Computed values

When an O vacancy with added H near the interface of amorphous Al2O3 on bixbyite In2O3(001) (0.0 Å into the amorphous Al2O3 from interface 2) is calculated with TASK (remark: one site in one model; the passivant doesn't stay bonded at the defect; includes a wider rearrangement of the stack; its depth differs with its charge; the same calculation in HSE06 missed its lab check), the E$_V$-referenced ε(+3/+1) of bixbyite In$_2$O$_3$ is 1.61 eV.